{"compound": "SnTcTi₂", "space_group": "Fm3̄m, cubic", "method": "r2SCAN", "ΔHf [eV atom⁻¹]": -0.31}
{"compound": "bilayer Ruddlesden-Popper Mo₂Sr₃O₇", "method": "PBE", "bulk modulus K [GPa]": 149}